- HfGe₂SiO₈ (#5): PBEsol mass per unit volume 3.914 g cm⁻³, mean nearest-neighbour (NN) spacing 1.711 angstrom, lattice constant a 7.428 angstrom, cell length b 7.380 angstrom, lattice parameter c 7.428 angstrom, interaxial angle β in the conventional cell 90.42 deg
- Al₂PAs (#160): PBE+D3 harmonic mean of the directional hole effective masses 0.284 m0
- Zn₄CdYSm₂ (#166), -2% uniaxial strain along [0001]: LDA lattice constant a 4.873 angstrom, lattice parameter c 23.53 angstrom, mass per unit volume 7.859 g cm⁻³, mean nearest-neighbour (NN) spacing 2.896 angstrom, shortest center-to-vertex distance in the Y coordination polyhedron 2.949 angstrom, maximum first-shell Y–neighbour separation r_max 2.999 angstrom
- Ga₃PAs₂ (#44): GFN1-xTB (tight binding) volume per atom 23.5 Å3/atom